Calculations on beta-GaTe (evaluated at temperature T = 600 K) with r2SCAN+rVV10 yield a lattice thermal conductivity (κl) along [100] of 7.8 W m⁻¹ K⁻¹, a κL along b of 7.8 W m⁻¹ K⁻¹ and a κ_lat (c axis) of 0.83 W m⁻¹ K⁻¹.